DFT results

orthorhombic Ru$_{2}$Cl$_{5}$I [No. 38], Ru-site Pt, 1 in 8
functional: DFT-HSE06
remark: doubtful: a missing or small moment may come from starting with too little spin, or none
N(E) within ~0.4 eV of E$_{F}$: 0.385 states/eV per atom

tetragonal IrRh$_{2}$ intermetallic [No. 141]
functional: DFT-r2SCAN
N(E) within ~0.4 eV of E$_{F}$: 1.184 states/eV per atom

Zr8N3O2 [C2/m], Hf substituting for Zr (next to 2 N and 2 O), 1 in 16
functional: DFT-PBEsol
N(E) within ~0.4 eV of E$_{F}$: 0.519 states/eV per atom

monoclinic tantalum niobium molybdenum sulfide (TaNb$_{2}$MoS$_{8}$) [No. 8], neutral Ta self-interstitial, 24-atom cell
functional: mTASK
remark: doubtful: the cells may differ in a second way, such as a distortion that only some of them made, so their differences needn't come from the stated change
N(E) within ~0.4 eV of E$_{F}$: 0.356 states/eV per atom

cubic Nb$_{6}$PtAl intermetallic [No. 200], Al-site Ga, 1 in 4
functional: DFT-HSE06
N(E) within ~0.4 eV of E$_{F}$: 0.974 states/eV per atom

monoclinic Hf$_{2}$Ti$_{2}$Se$_{7}$Te [No. 6]
functional: DFT-r2SCAN
N(E) within ~0.4 eV of E$_{F}$: 0.275 states/eV per atom

Ca2Pd3Bi [R-3m], neutral H interstitial, 24-atom cell
functional: r2SCAN+rVV10
N(E) within ~0.4 eV of E$_{F}$: 0.414 states/eV per atom

orthorhombic niobium molybdenum tin sulfide (NbMoSn$_{2}$S$_{8}$) [No. 25], neutral antisite Nb on the Sn sublattice (site 2 of 2), 24-atom cell
functional: HISS
N(E) within ~0.4 eV of E$_{F}$: 0.252 states/eV per atom

tetragonal Zr$_{10}$Ti$_{2}$PdIn$_{3}$ intermetallic [No. 99], middle pair
functional: DFT-HSE06
N(E) within ~0.4 eV of E$_{F}$: 0.856 states/eV per atom

monoclinic zirconium titanium molybdenum germanide (ZrTi$_{3}$Mo$_{4}$Ge$_{4}$) [No. 6]
functional: mBEEF
N(E) within ~0.4 eV of E$_{F}$: 0.500 states/eV per atom

cubic strontium copper oxide (SrCu$_{3}$O$_{4}$) [No. 223], neutral interstitial F, 32-atom cell
functional: TM
N(E) within ~0.4 eV of E$_{F}$: 0.423 states/eV per atom

orthorhombic hafnium niobium titanium oxide (HfNb$_{2}$TiO$_{8}$) [No. 35]
functional: DFT-PBEsol
N(E) within ~0.4 eV of E$_{F}$: 0.533 states/eV per atom
degree of spin polarisation around E$_{F}$: 29.68 %
Voigt–Reuss–Hill shear modulus: 87.63 GPa
Young's modulus E in the Hill approximation: 232.0 GPa
largest single-site spin moment (m$_{max}$): 0.392 Bohr magnetons
Poisson's ratio (Hill): 0.324

Zr2PtPdGa2 [Amm2]
functional: DFT-r2SCAN
N(E) within ~0.4 eV of E$_{F}$: 0.566 states/eV per atom

Y3Mn2Ni7 [C2/m]
functional: SOGGA11
N(E) within ~0.4 eV of E$_{F}$: 0.965 states/eV per atom
degree of spin polarisation around E$_{F}$: -10.96 %
largest single-site spin moment (m$_{max}$): 2.725 Bohr magnetons

trigonal Hf$_{3}$Rh$_{2}$In$_{3}$ intermetallic [No. 157], neutral antisite Rh on the Hf sublattice, 48-atom cell
functional: DFT-r2SCAN
N(E) within ~0.4 eV of E$_{F}$: 0.436 states/eV per atom

tetragonal Ti$_{3}$Pd$_{5}$ intermetallic [No. 123]
functional: optB88-vdW
N(E) within ~0.4 eV of E$_{F}$: 0.815 states/eV per atom